r²SCAN+U gives MnMo2O7 (R-3) a density of 3.04 g/cm^3.

r2SCAN meta-GGA predicts that HAsO₃ (P1, no. 1) has a density of 3.42 g/cm^3, a ΔE vs. competing phases of 22 meV/atom and an E_coh of 3.90 eV atom⁻¹.

optB86b-vdW predicts that KSbSe3 (P-1) has a density of 4.36 g/cm^3 and a ΔE vs. competing phases of 30 meV/atom.

r2SCAN meta-GGA gives monoclinic RbTaO₃ (C2/m, no. 12) a density of 6.27 g/cm^3 and an E_coh of 6.30 eV atom⁻¹.